DFT results

a-InGaO (In:Ga = 1:5), O atom (bonded to 1 In and 2 Ga; 4.00 Å from the defect) at an O vacancy (charge 0; the missing O was bonded to 3 Ga; nearest metals Ga at 1.4 Å, Ga at 1.7 Å, Ga at 2.1 Å, Ga at 3.1 Å and Ga at 3.6 Å); LAK on r2SCAN geometries (remark: such values missed their lab check; a learned potential made the glass); quadrupole coupling C_Q of ¹⁷O: 4.49 MHz
amorphous indium gallium zinc oxide with an atomic ratio of In:Ga:Zn = 1:2:1, O atom (bonded to 1 In, 1 Ga and 1 Zn; 3.68 Å from the defect) at an O vacancy holding two H (charge 0; as two H on metals; the missing O was bonded to 2 Ga and 1 Zn; nearest metals Ga at 1.7 Å, Zn at 2.6 Å, Ga at 2.6 Å, Ga at 3.1 Å and Ga at 3.1 Å); DFT-r2SCAN (remark: such values missed their lab check; a learned potential made the glass; includes a lasting rearrangement of the glass); quadrupole coupling C_Q of ¹⁷O: 6.31 MHz; field-gradient asymmetry η: 0.31
a-GaZnO (Ga:Zn = 2:1), O atom (bonded to 2 Ga and 1 Zn at 1.83 to 1.91 Å), undefected host, quenched structure no. 6; DFT-r2SCAN (remark: such values missed their lab check; a learned potential made the glass); quadrupole coupling C_Q of ¹⁷O: 5.44 MHz; field-gradient asymmetry η: 0.10
amorphous Ga-Zn oxide (Ga:Zn = 5:1), O atom (bonded to 2 Ga and 1 Zn; 3.69 Å from the defect) at interstitial H (charge -1; as a hydroxyl; nearest metals Ga at 2.3 Å, Ga at 2.5 Å, Ga at 2.6 Å, Zn at 2.7 Å and Ga at 2.9 Å); HSE06 on r2SCAN geometries (remark: such values missed their lab check; a learned potential made the glass; metals trap two of the electrons); quadrupole coupling C_Q of ¹⁷O: 5.77 MHz
amorphous In-Zn oxide (In:Zn = 1:3), O atom (bonded to 1 In and 3 Zn at 1.97 to 2.07 Å), defect-free, quenched sample 7; HSE06 on r2SCAN geometries (remark: such values missed their lab check; a learned potential made the glass); quadrupole coupling C_Q of ¹⁷O: -3.58 MHz
amorphous indium gallium zinc oxide with an atomic ratio of In:Ga:Zn = 1:3:2, O atom (bonded to 1 In, 1 Ga and 1 Zn; 1.84 Å from the defect) at interstitial H (charge -1; as a hydroxyl; nearest metals Zn at 2.3 Å, Zn at 2.4 Å, Ga at 2.6 Å, In at 2.6 Å and In at 3.0 Å); DFT-r2SCAN (remark: such values missed their lab check; a learned potential made the glass; metals trap two of the electrons, and in HSE06 such forms are almost never as stable as charge +1); quadrupole coupling C_Q of ¹⁷O: 4.96 MHz; field-gradient asymmetry η: 0.25
a-InGaO (In:Ga = 2:1), O atom (bonded to 3 In at 2.05 to 2.13 Å), undefected host, quenched structure no. 4; DFT-r2SCAN (remark: such values missed their lab check; a learned potential made the glass); quadrupole coupling C_Q of ¹⁷O: 4.97 MHz; field-gradient asymmetry η: 0.36
a-GaZnO (Ga:Zn = 1:5), O atom (bonded to 1 Ga and 2 Zn; to 1 Ga and 3 Zn without the defect; 3.54 Å from the defect) at an O vacancy (charge +2; the missing O was bonded to 4 Zn; nearest metals Zn at 1.6 Å, Zn at 1.9 Å, Zn at 2.2 Å, Zn at 2.5 Å and Zn at 3.1 Å); HSE06 on r2SCAN geometries (remark: such values missed their lab check; a learned potential made the glass; includes a lasting rearrangement of the glass); quadrupole coupling C_Q of ¹⁷O: 4.19 MHz
amorphous indium gallium zinc oxide with an atomic ratio of In:Ga:Zn = 1:4:1, O atom (bonded to 1 In and 2 Ga at 1.83 to 2.07 Å), undefected host, quenched structure no. 8; DFT-r2SCAN (remark: such values missed their lab check; a learned potential made the glass); quadrupole coupling C_Q of ¹⁷O: 5.86 MHz; field-gradient asymmetry η: 0.20
a-InZnO (In:Zn = 5:1), O atom (bonded to 2 In and 1 Zn; 3.70 Å from the defect) at interstitial H (charge -1; as a hydroxyl; nearest metals Zn at 2.5 Å, In at 2.6 Å, In at 2.9 Å, In at 2.9 Å and In at 3.0 Å); DFT-r2SCAN (remark: such values missed their lab check; a learned potential made the glass; it may ionize in a larger cell; metals trap two of the electrons, and in HSE06 such forms are almost never as stable as charge +1); quadrupole coupling C_Q of ¹⁷O: -4.25 MHz; field-gradient asymmetry η: 0.86
a-InGaO (In:Ga = 1:2), O atom (bonded to 3 Ga at 1.81 to 1.99 Å), undefected host, quenched structure no. 6; DFT-r2SCAN (remark: such values missed their lab check; a learned potential made the glass); quadrupole coupling C_Q of ¹⁷O: 3.13 MHz; field-gradient asymmetry η: 0.41
amorphous indium gallium zinc oxide with an atomic ratio of In:Ga:Zn = 3:2:1, O atom (bonded to 1 In, 1 Ga and 2 Zn at 1.96 to 2.32 Å), undefected host, quenched structure no. 3; HSE06 on r2SCAN geometries (remark: such values missed their lab check; a learned potential made the glass); quadrupole coupling C_Q of ¹⁷O: -1.53 MHz
a-InZnO (In:Zn = 1:2), O atom (bonded to 1 In and 3 Zn; 3.92 Å from the defect) at an O vacancy (charge +2; the missing O was bonded to 2 In and 2 Zn; nearest metals Zn at 2.2 Å, Zn at 2.7 Å, In at 2.8 Å, In at 3.0 Å and Zn at 3.1 Å); HSE06 on r2SCAN geometries (remark: such values missed their lab check; a learned potential made the glass); quadrupole coupling C_Q of ¹⁷O: -2.87 MHz
low-density amorphous structure of InGaZnO4 at 5.24 grams per cubic centimetre, O atom (bonded to 2 Ga and 1 Zn; 3.86 Å from the defect) at an O vacancy (charge 0; the missing O was bonded to 2 Ga and 1 Zn; nearest metals Ga at 1.3 Å, Ga at 1.5 Å, Zn at 3.1 Å, Ga at 3.9 Å and In at 3.9 Å); LAK on r2SCAN geometries (remark: such values missed their lab check; a learned potential made the glass); quadrupole coupling C_Q of ¹⁷O: 4.95 MHz
amorphous Ga-Zn oxide (Ga:Zn = 1:2), O atom (bonded to 1 Ga and 3 Zn; 2.74 Å from the defect) at interstitial H (charge -1; as H on metal; nearest metals Zn at 1.6 Å, Zn at 2.0 Å, Zn at 2.4 Å, Ga at 2.5 Å and Ga at 2.9 Å); LAK on r2SCAN geometries (remark: such values missed their lab check; a learned potential made the glass; usually not the lowest form at this charge; includes a lasting rearrangement of the glass); quadrupole coupling C_Q of ¹⁷O: -2.41 MHz
amorphous indium gallium zinc oxide with an atomic ratio of In:Ga:Zn = 5:1:3, O atom (bonded to 3 In and 1 Zn at 1.98 to 2.27 Å), undefected host, quenched structure no. 6; DFT-r2SCAN (remark: such values missed their lab check; a learned potential made the glass); quadrupole coupling C_Q of ¹⁷O: -2.26 MHz; field-gradient asymmetry η: 0.58